Compound, System, Theory, Remark, Result
β-Si3N4, "C on the N site next to O on the N site (C(N)–O(N)), charge 0, Cs symmetry, local vibrational mode: the only one, mainly a stretch of Si-C", DFT (r2SCAN), -, isotope shift of the harmonic wavenumber (¹³C in place of ¹²C at the defect's C) -34.5 cm-1; isotope shift of the harmonic wavenumber (³⁰Si in place of ²⁸Si at a Si 1.71 Å from the defect's C) -4.6 cm-1
"thermal ALD of NiSi2 on Si-terminated NiSi2(111) from NiCp(NO), then SiH2Cl2", "doses: 10 Pa for 2 s then 100 Pa for 10 s, with 5 s purges", a mean-field microkinetic model on rev-vdW-DF2 (worse than guessing on published processes), "this model missed its lab check; growth from the precursor alone may be false; the model has no sink for the precursor's carbon, so any that stays limits growth; some by-products' volatility is assumed; saturation is unsure, as dense layers rebuild the surface; no growth of NiSi2, with solid Si3N4 favoured; that may be false, as this functional puts deposition too far uphill; not yet steady", net Ni growth per cycle (200 °C) 0.00 atoms/nm²; net Si growth per cycle (200 °C) -0.0094 atoms/nm²
"InAs:Si (F-43m, [Si] = 1.1×10²¹ cm⁻³, 6.25% of the In sublattice)", "periodic array of neutral dopants, at the undoped r2SCAN+rVV10 lattice, site symmetry -43m", DFT (r2SCAN), not checked against measurements, mean nearest-neighbor distance of Si 2.422 Å; displacement of Si from the lattice site 0.00 Å; mean nearest-neighbor distance of the replaced atom in the undoped host 2.634 Å
amorphous In-Ga-Zn oxide (In:Ga:Zn = 10:1:1), "O atom (bonded to 4 In; 3.70 Å from the defect) at an O vacancy (charge +2; the missing O was bonded to 4 In; nearest metals In at 2.2 Å, In at 2.5 Å, In at 2.6 Å, In at 2.6 Å and In at 3.7 Å)", HSE06 on r2SCAN geometries, such values missed their lab check; a learned potential made the glass, quadrupole coupling C_Q of ¹⁷O 1.87 MHz